DFT results

amorphous InGaZnO4, O atom (bonded to 1 In, 1 Ga and 2 Zn; 3.18 Å from the defect) at an O vacancy (charge 0; the missing O was bonded to 1 In and 2 Zn; nearest metals Zn at 1.9 Å, In at 1.9 Å, Zn at 2.3 Å, Ga at 2.8 Å and Ga at 3.0 Å)
functional: r2SCAN
remark: such values missed their lab check; a learned potential made the glass
¹⁷O quadrupole coupling C_Q (eQV_zz/h): -2.40 MHz
EFG asymmetry parameter η: 0.24

am-In₂O₃, O atom (bonded to 3 In; to 4 In without the defect; 3.55 Å from the defect) at interstitial H (charge -1; as H on metal; nearest metals In at 1.8 Å, In at 2.2 Å, In at 2.8 Å, In at 3.4 Å and In at 3.5 Å)
functional: HSE06 on r2SCAN geometries
remark: such values missed their lab check; a learned potential made the glass; usually not the lowest form at this charge
¹⁷O quadrupole coupling C_Q (eQV_zz/h): 3.50 MHz

amorphous In-Ga-Zn-O (In:Ga:Zn = 2:1:1), O atom (bonded to 4 In; 2.96 Å from the defect) at interstitial H (charge -1; as a hydroxyl; nearest metals Ga at 2.4 Å, In at 2.7 Å, In at 2.7 Å, In at 2.8 Å and In at 2.8 Å)
functional: r2SCAN
remark: such values missed their lab check; a learned potential made the glass; metals trap two of the electrons, and in HSE06 such forms are almost never as stable as charge +1
¹⁷O quadrupole coupling C_Q (eQV_zz/h): 2.11 MHz
EFG asymmetry parameter η: 0.79

amorphous In-Ga-Zn oxide (In:Ga:Zn = 1:3:2), O atom (bonded to 3 Ga; 2.80 Å from the defect) at an O vacancy (charge 0; the missing O was bonded to 1 In and 3 Ga; nearest metals Ga at 1.4 Å, Ga at 1.5 Å, Ga at 2.4 Å, In at 2.4 Å and Ga at 3.2 Å)
functional: r2SCAN
remark: such values missed their lab check; a learned potential made the glass
¹⁷O quadrupole coupling C_Q (eQV_zz/h): 5.63 MHz
EFG asymmetry parameter η: 0.30

amorphous In-Ga-Zn oxide (In:Ga:Zn = 3:1:2), O atom (bonded to 2 In and 2 Zn; to 3 In and 1 Zn without the defect; 3.67 Å from the defect) at interstitial H (charge +1; as a hydroxyl; nearest metals Zn at 2.4 Å, In at 2.5 Å, Ga at 2.6 Å, Ga at 2.9 Å and In at 2.9 Å)
functional: HSE06 on r2SCAN geometries
remark: such values missed their lab check; a learned potential made the glass; includes a lasting rearrangement of the glass
¹⁷O quadrupole coupling C_Q (eQV_zz/h): -2.63 MHz

amorphous In-Ga-Zn-O (In:Ga:Zn = 1:1:2), O atom (bonded to 1 In and 3 Zn; 3.74 Å from the defect) at an O vacancy holding two H (charge 0; as two H on metals; the missing O was bonded to 1 In and 3 Zn; nearest metals Zn at 1.8 Å, In at 2.1 Å, Zn at 2.1 Å, Zn at 2.6 Å and Zn at 3.5 Å)
functional: r2SCAN
remark: such values missed their lab check; a learned potential made the glass
¹⁷O quadrupole coupling C_Q (eQV_zz/h): 2.75 MHz
EFG asymmetry parameter η: 0.30

amorphous In-Ga-Zn-O (In:Ga:Zn = 2:1:2), O atom (bonded to 3 In and 1 Zn; 2.92 Å from the defect) at an O vacancy holding one H (charge -1; as H on metal; the missing O was bonded to 2 Ga and 1 Zn; nearest metals Zn at 1.7 Å, Ga at 1.8 Å, Ga at 2.6 Å, Zn at 2.9 Å and In at 3.2 Å)
functional: r2SCAN
remark: such values missed their lab check; a learned potential made the glass; it may ionize in a larger cell; metals trap two of the electrons, and in HSE06 such forms are almost never as stable as charge +1; includes a lasting rearrangement of the glass
¹⁷O quadrupole coupling C_Q (eQV_zz/h): 4.20 MHz
EFG asymmetry parameter η: 0.32

amorphous oxide of Ga and Zn in the atomic ratio 1:1, O atom (bonded to 1 Ga and 3 Zn; 3.82 Å from the defect) at interstitial H (charge -1; as a hydroxyl; nearest metals Ga at 2.3 Å, Zn at 2.5 Å, Zn at 2.8 Å, Zn at 2.9 Å and Zn at 3.0 Å)
functional: LAK on r2SCAN geometries
remark: such values missed their lab check; a learned potential made the glass; metals trap two of the electrons, and in HSE06 such forms are almost never as stable as charge +1; includes a lasting rearrangement of the glass; the sign means little, as η is near 1
¹⁷O quadrupole coupling C_Q (eQV_zz/h): -3.00 MHz

amorphous In-Ga-Zn oxide (In:Ga:Zn = 4:1:1), O atom (bonded to 3 In and 1 Ga; 2.87 Å from the defect) at interstitial H (charge +1; as a hydroxyl; nearest metals Ga at 2.4 Å, In at 2.6 Å, In at 2.6 Å, In at 2.9 Å and Ga at 3.2 Å)
functional: HSE06 on r2SCAN geometries
remark: such values missed their lab check; a learned potential made the glass
¹⁷O quadrupole coupling C_Q (eQV_zz/h): -3.79 MHz

amorphous In-Ga-Zn-O (In:Ga:Zn = 1:3:6), O atom (bonded to 4 Zn; 3.27 Å from the defect) at an O vacancy (charge +2; the missing O was bonded to 1 In, 2 Ga and 1 Zn; nearest metals Zn at 2.3 Å, In at 2.6 Å, Ga at 2.8 Å, Ga at 2.9 Å and Ga at 3.1 Å)
functional: LAK on r2SCAN geometries
remark: such values missed their lab check; a learned potential made the glass; the sign means little, as η is near 1
¹⁷O quadrupole coupling C_Q (eQV_zz/h): -1.52 MHz